compound  symmetry  case  theory  remark  E_form [eV]
alpha-CTa2  P-3m1  point defect V_Ta[0], supercell size: 27 atoms, chemical potential limit: C-rich  WC  doubtful: it includes the strain energy of another functional's geometry  4.62
B2CS  R3m  point defect S_C[0], pure-element reservoirs, 28-atom supercell  SevenNet-0 (machine-learned potential)  -  -0.36
Be3Ni  I4/mmm  point defect H_i[0], supercell size: 36 atoms, chemical potential limit: Be-rich  GGA-PBEsol  -  0.46
InGa5P2As4  Pm  neutral As-on-Ga antisite (site 5 of 5), 24-atom cell, from the pure elements  GGA-PBEsol  doubtful  2.00